Task: estimate the DFT (r2SCAN) result for Zn2SnO4 (P4122) with Sb at 3.12% of the Zn positions and a dopant density of 7.7×10^20 cm^-3 (neutral dopant in a periodic supercell, site coordinated by 4 O, undoped r2SCAN lattice parameters, site symmetry 2, without SOC) (remark: the same calculation in HSE06 missed its lab check).
Answer: calculated band gap change of the undoped host at the same electron concentration in a jellium background -0.010 eV, optical band gap widening (undoped host, same electron concentration, jellium background) 0.955 eV, electron effective mass from the plasma frequency (undoped host in jellium, same n) 0.398 m_e and unscreened ħω_p (undoped host, same electron count, jellium background) 1.63 eV

Q: What does PBEsol on HSE06 geometries give for O replacing As paired with Si replacing Ga in AsGa (charge +1, spin 1/2, about C1 symmetry, nucleus: As with 4 Ga at 2.44 to 2.45 Å, 2.45 Å from the atom with the most spin) (remark: this charge is never the stable one)?
A: The ⁷⁵As nuclear quadrupole coupling constant is 25.6 MHz and the net unpaired spin inside the atomic Voronoi polyhedron is 0.059 electrons.

Q: What does HISS give for a near-interface V_O at the 4H-SiC(1-100)/SiO2 interface (2.0 Å into the amorphous SiO2 from interface 1, at a site bonded to 2 Si, Fermi level at the VBM of 4H-SiC, against O2 molecules) (remark: one site in one model; a nearby site is lower; a lower state of another sort isn't counted; not checked against measurements)?
A: The formation energy of the defect with charge q = 0 is 5.65 eV and the formation energy of the defect with charge q = -2 is 14.47 eV.

Task: estimate the transition-state theory with Eckart tunneling on PBE0-D3(BJ)//ωB97X-D3(BJ) result for the protolytic elimination of CH4 from In(CH3)3 + CH3SH to form In(CH3S)(CH3)2 in the gas phase (remark: the same calculation in ωB97M-V missed its lab check on rates).
Answer: log10 k at 100 °C (high-pressure limit, k in cm³ molecule⁻¹ s⁻¹) -18.1, log10 k at 200 °C (high-pressure limit, k in cm³ molecule⁻¹ s⁻¹) -17.4, log10 k at 300 °C (high-pressure limit, k in cm³ molecule⁻¹ s⁻¹) -16.9 and log10 k at 400 °C (high-pressure limit, k in cm³ molecule⁻¹ s⁻¹) -16.5

Q: What does DD-r²SCAN give for Co replacing Y in cubic O3Y2 (Y site, CN = 6 (O), d_avg = 2.28 Å, M = 4 μB (q = 0), 3 μB (q = -1)) (remark: such values missed their lab check)?
A: The lattice relaxation energy in charge state 0, starting from the relaxed structure of charge state -1 is 1.23 eV, the S (q = 0, from the q = -1 geometry) is 23, the energy of the effective phonon mode at charge 0, 1D configuration coordinate for the 0/-1 transition is 50 meV, the lattice relaxation energy in charge state -1, starting from the relaxed structure of charge state 0 is 1.30 eV, the S (q = -1, from the q = 0 geometry) is 27 and the energy of the effective phonon mode at charge -1, 1D configuration coordinate for the 0/-1 transition is 44 meV.

Q: What does rev-vdW-DF2 give for the elementary step TiI4* → TiI3* + I* on the Al-terminated (110) surface of Al3Ti at a preadsorbed Al coverage of 17.1 nm⁻² (periodic surface cell of 1.4 square nanometres) (remark: the saddle has no imaginary mode on a rigid slab)?
A: The Ti–I distance in the transition state, breaking bond is 3.32 Å, the net charge on the adsorbate at the saddle point (Bader partitioning) is -1.46 e and the ΔZPE‡ (forward) is 0.00 eV.

Task: estimate the PBEsol on r²SCAN geometries result for vacancy-mediated migration of Ga in MoP (space group P-6m2, #187) (substitutional on the Mo site, paired with V_Mo) (remark: not checked against measurements; a structure wasn't relaxed in its final electronic state).
Answer: impurity–vacancy binding energy (positive if attractive) 0.33 eV

Q: What does HSE06 at r²SCAN's lattice give for S on O's site next to Zn on Ga's site in β-Ga2O3 (space group C2/m) (charge +3, at a 6-fold site of Ga and a 4-fold site of O, C1 but nearly Cs symmetry, local vibrational mode: the 2nd highest of 2, an asymmetric O-S-O stretch) (remark: its lab check passed, but had no case like this)?
A: The harmonic frequency ω is 943 cm⁻¹.

Task: estimate the HISS + transition-state theory with r²SCAN prefactors result for H interstitial in amorphous In-Ga-Zn-O (In:Ga:Zn = 1:4:1) (174-atom supercell, sample 5) (remark: a learned potential made the glass; the activation energy is too high, to judge by measurements).
Answer: log10 D (cm²/s) at 100 °C, q = +1 -21.3, log10 D (cm²/s) at 200 °C, q = +1 -17.0, log10 D (cm²/s) at 300 °C, q = +1 -14.1 and log10 D (cm²/s) at 400 °C, q = +1 -12.1

Task: estimate the LAK with a full core hole on r²SCAN geometries result for an O atom (of a hydroxyl; neighbours Ga at 1.92 Å (which has 4 O), Zn at 2.01 Å (4 O), Zn at 2.18 Å (4 O); H at 0.985 Å; 0.98 Å from the defect) at interstitial H (charge +1; as a hydroxyl; nearest metals Ga at 2.4 Å, Zn at 2.5 Å, Ga at 2.7 Å, Ga at 2.8 Å and Zn at 2.8 Å) in amorphous Ga-Zn-O with Ga:Zn = 2:1 (convolved with a 1 eV broadening function, energies calibrated on the observed peak of ZnO) (remark: not checked against measurements; a learned potential made the glass).
Answer: maximum cross-section σ_max of the 1st of 2 O K-edge absorption peaks 1.71 Mb and oxygen K-edge photoabsorption cross section at peak 2 of 2 0.78 Mb

Task: estimate the RPBE//r²SCAN+rVV10 result for the reaction H* + H* → H2(g) (recombinative desorption; both atoms leave one Si atom) with both atoms from the first of two neighbouring top atoms that aren't dimerised (SiH-H and SiH-H) on H-covered Si(001)-2×1, strained by −1.5% in its plane (2.29 nm² cell) (remark: r2SCAN+rVV10 missed its lab check on barriers; a higher saddle may lie on the way; includes a rearrangement after desorption).
Answer: effective energy barrier including the desorption step (largest climb from any state to any later state) 1.79 eV

Q: What does rev-vdW-DF2 give for CH3I adsorbed on Al-terminated Ni2Al3(10-11)?
A: The change in zero-point energy upon adsorption is -0.01 eV, the Bader charge on the adsorbate (net) is -0.25 e, the work-function difference between the surface with and without the adsorbate, one adsorbate per 1.21 nm² is -0.28 eV and the highest harmonic vibrational frequency of the adsorbate is 3110 cm⁻¹.

Task: estimate the DFT (r2SCAN) result for migration of the Co interstitial in A-La2O3 (path: the lowest for long-range travel within one plane, charge +1) (remark: not checked against measurements).
Answer: migration energy ΔE_m 0.97 eV and ΔV_m (> 0 if the migration barrier rises under compression) 14.0 Å³

Q: What does r²SCAN on r²SCAN+rVV10 geometries give for an O atom (in CHO2; bonded to C, and to Hf of the surface) of reacted HCOOH (split into CHO2 (on Hf) and H (on O)) on hydroxylated monoclinic HfO2(001), with 7.6 bridging OH per nm² (coverage 0.95 per nm²) (remark: other products may be lower)?
A: The initial-state Bader charge of O (no core hole) is -1.27 e, the atoms-in-molecules (AIM) charge on O with the core vacancy present and its charge counted is -0.73 e and the adsorbate's uptake of Bader electrons in response to core ionisation (overstates the charge transfer) is 0.18.

Task: estimate the DFT (r2SCAN) result for the C40 TaSi2(0001) / 4 atomic planes of hcp Ru(0001) / C40 TaSi2(0001) junction (listed bottom to top, 1:3:1 surface-cell match, strain ≤ 1.3%, close-packed rows parallel) (remark: this method missed its lab check; an idealized interface; a layer is distorted or partly rebuilt; a lower structure may exist).
Answer: work of adhesion (between the lower TaSi2 and the Ru) 5.16 J/m²

Task: estimate the DFT (r2SCAN) result for B replacing Ga paired with a missing N atom in GaN (C3v-symmetric defect, net charge +1).
Answer: interatomic distance d_B–N from the defect B, averaged over 3 adjacent N atoms 1.529 Å and net integrated spin magnetization 0 Bohr magnetons